| crystal | system | theory | remark | thermodynamic charge-state transition energy (0/-1) measured from the valence band top of amorphous Si₃N₄ [eV] |
|---|---|---|---|---|
| missing O atom near the SiO₂-on-Si₃N₄ interface | distance to interface 2 = 4.1 Å, in a-SiO₂, Si coordination number 2 | r2SCAN | one site in one model; a metastable level in HSE06; not converged with the cell's size; the same calculation in HSE06 missed its lab check | 1.15 |